r2SCAN+rVV10 gives AlRuSbS2 (Pca2_1) a rigidity modulus of 56 GPa and a Young's modulus of 144 GPa. DFT (r2SCAN) predicts that TmTa5B12 (Immm) has a volume per atom of 9.4 Å^3/atom. DFT (r2SCAN) gives the (110) surface plane of CaNiH3 (Pm-3m) (non-spin-polarized) a surface energy σ of 0.93 J m⁻². r2SCAN+rVV10 with independent particles and HSE06's gap, where absorption reaches 1 per μm predicts that TcBr3 (Pmmn) has a photon energy at which the absorption coefficient reaches 1 μm⁻¹ of 1.54 eV. hybrid DFT (HSE06) gives L-SbOF a calculated band gap of 4.26 eV. r2SCAN+U predicts that Ba12Ni11O33 (R32) (remark: the magnetic order is undecided) has a net magnetization of 0.04 μB/atom. r2SCAN+rVV10 predicts that K2InGaSn4 (P2_12_12_1) has a ΔE_f of -0.27 eV atom⁻¹. r2SCAN+U gives Cu2ZnO4 (I4_1/amd) a r2SCAN+U BTE 4ph share of heat-carrying phonon scattering at T = 300 K of 7.2 %.